Computed values

r2SCAN on HSE06 geometries run on h-BN (P63/mmc), B on N's site next to O on N's site, at the measured lattice, charge 0, spin 1/2, about C1 symmetry, nucleus: O with 3 B at 1.44 to 1.53 Å, part of the defect, 2.62 Å from the atom with the most spin finished: ¹⁷O quadrupole coupling constant = 4.45 MHz, integrated spin magnetization in the atom's Voronoi volume = 0.012 electrons